Simulation summary

DFT (r2SCAN) run on am-InGaZnO4, O atom (of a hydroxyl; neighbours Ga at 1.87 Å (which has 4 O), In at 2.21 Å (6 O); H at 0.991 Å; 0.99 Å from the defect) at interstitial H (charge +1; as a hydroxyl; nearest metals Ga at 2.4 Å, Ga at 2.5 Å, In at 2.5 Å, In at 2.6 Å and Zn at 3.3 Å) (remark: such values missed their lab check; a learned potential made the glass) finished: ¹⁷O quadrupolar coupling constant C_Q = 6.74 MHz, electric-field-gradient (EFG) asymmetry η = 0.65